Calculated properties

Within PET-MAD-S 1.6 (machine-learned potential), AgBTe2 [C2/m] is found to have a shear modulus (Hill average) of 17.40 GPa, a Young's modulus (Hill average) of 44.84 GPa, a Poisson's ratio (Hill average) of 0.288, a longitudinal speed of sound in a polycrystal of 3.079 km/s, a transverse speed of sound in a polycrystal of 1.679 km/s and an elastic Debye temperature of 190.3 K. MgB2GeO6 [R-3] was studied in PET-OMAD-S (machine-learned potential), where its shear modulus (Hill average) equals 102.1 GPa, its Young's modulus (Hill average) equals 251.9 GPa, its elastic constant C11 equals 385.8 GPa, its elastic constant C12 equals 112.6 GPa, its elastic constant C13 equals 63.00 GPa and its elastic constant C33 equals 227.8 GPa. InAuSn [F-43m] was studied in PET-OMat-S (machine-learned potential), where its shear modulus (Hill average) equals 14.89 GPa, its Young's modulus (Hill average) equals 40.70 GPa, its elastic constant C11 equals 70.51 GPa, its elastic constant C12 equals 40.80 GPa, its elastic constant C44 equals 14.92 GPa and its Poisson's ratio (Hill average) equals 0.366. Within rVV10, HHgCl3 [P-1] is found to have a shear modulus (Hill average) of 4.95 GPa, a Young's modulus (Hill average) of 13.08 GPa and a Poisson's ratio (Hill average) of 0.322. Within PET-OMAD-S (machine-learned potential), In2Al3P3As2 [R3m] is found to have a shear modulus (Hill average) of 33.21 GPa, a Young's modulus (Hill average) of 85.86 GPa, an elastic constant C11 of 119.2 GPa, an elastic constant C12 of 47.23 GPa, an elastic constant C13 of 38.43 GPa and an elastic constant C33 of 135.1 GPa. InAl3AsBi3 [Amm2] was studied in PET-OMat-S (machine-learned potential), where its shear modulus (Hill average) equals 21.73 GPa, its Young's modulus (Hill average) equals 55.44 GPa, its Poisson's ratio (Hill average) equals 0.276, its longitudinal speed of sound in a polycrystal equals 3.496 km/s, its transverse speed of sound in a polycrystal equals 1.945 km/s and its elastic Debye temperature equals 202.2 K. HfNb2Mo [Immm] was studied in PET-MAD-S 1.6 (machine-learned potential), where its shear modulus (Hill average) equals 53.98 GPa, its Young's modulus (Hill average) equals 143.2 GPa, its Poisson's ratio (Hill average) equals 0.327, its longitudinal speed of sound in a polycrystal equals 4.505 km/s, its transverse speed of sound in a polycrystal equals 2.286 km/s and its elastic Debye temperature equals 288.4 K. KNiF2Cl2 [P4/mmm] was studied in PET-OMat-S (machine-learned potential), where its shear modulus (Hill average) equals 22.01 GPa, its Young's modulus (Hill average) equals 56.01 GPa, its elastic constant C11 equals 87.38 GPa, its elastic constant C12 equals 15.75 GPa, its elastic constant C13 equals 22.77 GPa and its elastic constant C33 equals 72.12 GPa. Within SevenNet-0 (machine-learned potential), Tl7Sn3 [C2/m] (remark: doubtful: it relaxed to a cell whose proportions differ from the given one's by over 8%) is found to have a shear modulus (Hill average) of 3.96 GPa, a Young's modulus (Hill average) of 11.36 GPa, a Poisson's ratio (Hill average) of 0.434, a longitudinal speed of sound in a polycrystal of 1.873 km/s, a transverse speed of sound in a polycrystal of 0.641 km/s and an elastic Debye temperature of 69.25 K. Within MACE-MPA-0 (machine-learned potential), Cs2RuO2Cl4 [I4/mmm] is found to have a shear modulus (Hill average) of 5.27 GPa, a Young's modulus (Hill average) of 13.68 GPa, an elastic constant C11 of 17.75 GPa, an elastic constant C12 of 6.60 GPa, an elastic constant C13 of 8.16 GPa and an elastic constant C33 of 20.86 GPa. In4PAs3 [P3m1] was studied in PET-OMat-S (machine-learned potential), where its shear modulus (Hill average) equals 26.15 GPa, its Young's modulus (Hill average) equals 66.70 GPa, its elastic constant C11 equals 86.17 GPa, its elastic constant C12 equals 35.90 GPa, its elastic constant C13 equals 25.01 GPa and its elastic constant C33 equals 101.9 GPa. Within PET-OMat-S (machine-learned potential), Hf2NbRu2Cu [P4mm] is found to have a shear modulus (Hill average) of 74.40 GPa, a Young's modulus (Hill average) of 196.2 GPa, an elastic constant C11 of 293.0 GPa, an elastic constant C12 of 123.4 GPa, an elastic constant C13 of 137.6 GPa and an elastic constant C33 of 244.4 GPa. Within PET-OMAD-S (machine-learned potential), YBS3 [C2/m] is found to have a shear modulus (Hill average) of 37.66 GPa, a Young's modulus (Hill average) of 97.11 GPa, a Poisson's ratio (Hill average) of 0.289, a longitudinal speed of sound in a polycrystal of 5.851 km/s, a transverse speed of sound in a polycrystal of 3.186 km/s and an elastic Debye temperature of 407.2 K. Co4CuAgAl4 [Pm] was studied in EAM (force field) (remark: doubtful: it relaxed to a cell whose proportions differ from the given one's by over 8%), where its shear modulus (Hill average) equals 41.66 GPa, its Young's modulus (Hill average) equals 111.0 GPa, its highest zone-centre vibration of the computed cell equals 353.3 cm⁻¹, its energy of mixing from Co2AgAl2 and Co2CuAl2 in the R3m structure equals 1.829 meV/atom, its Poisson's ratio (Hill average) equals 0.333 and its longitudinal speed of sound in a polycrystal equals 5.210 km/s. Li2HgSiSSe3 [Cm] was studied in PBEsol, where its shear modulus (Hill average) equals 15.22 GPa, its Young's modulus (Hill average) equals 40.39 GPa, its Poisson's ratio (Hill average) equals 0.327, its longitudinal speed of sound in a polycrystal equals 3.552 km/s and its transverse speed of sound in a polycrystal equals 1.801 km/s. scandium arsenate [P2/c] was studied in SevenNet-l3i5+D3(BJ) (machine-learned potential), where its shear modulus (Hill average) equals 81.15 GPa, its Young's modulus (Hill average) equals 212.2 GPa, its Poisson's ratio (Hill average) equals 0.307, its longitudinal speed of sound in a polycrystal equals 7.739 km/s, its transverse speed of sound in a polycrystal equals 4.083 km/s and its elastic Debye temperature equals 621.5 K.